C2 Si1 Ti1 [P6<sub>3</sub>mc, #186], (11-20) surface, 8.1 Å thick layer / GGA-PBEsol / computed band gap E<sub>g</sub>: 0.6 eV
ordered LiCd<sub>0.5</sub>Zn<sub>0.5</sub>P [R3m, #160], (11-20) surface, 4.2 Å thick layer / PBE0@PBE / IP: 5.0 eV
Ga1 O6 Sc3 [R-3, #148], Pb substitutional on Sc (Pb<sub>Sc</sub>) (site 1 of 2), 1 out of 12 / r2SCAN+rVV10 (remark: doubtful: it includes the strain energy of another functional's geometry) / ΔE<sub>sub</sub>: 8.4 eV
zinc-blende AlP [F-43m] / PBE+D3(BJ) / cell volume per atom: 20 Å³/atom
Cd1 S3 Zn2 [I-4m2, #119], As substitutional on S (As<sub>S</sub>) (next to 2 Cd and 2 Zn), 1 out of 15 / GGA-PBEsol / ΔE<sub>sub</sub>: 2.5 eV
Ga1 P1 / GGA-PBEsol / a-axis lattice constant: 5.439 Å / calculated density: 4.158 g/cm3 / mean NN distance: 2.355 Å / minimum atomic pair distance r<sub>min</sub>: 2.355 Å [lab value: a = 5.451 Å (cubic, 300 K), density 4.13 g/cm³ (theoretical density)]
LiC [Immm], neutral Li-on-C antisite, 32-atom cell / GGA-PBE / mean radial shift ⟨Δr⟩ of the defect's first neighbours (negative if inward): -0.195 Å / largest atomic shift in the host crystal: 0.963 Å
ordered Zr<sub>0.5</sub>Ti<sub>0.5</sub>Ge [R-3m, #166], (11-20) surface, 3.8 Å thick layer / revPBE / vacuum work function: 4.0 eV